Calculated properties

Crystal  Symmetry  Theory  Formation enthalpy [eV/atom]
Ba₃Bi₂  No. 167  MACE-MPA-0 (machine-learned potential)  -0.84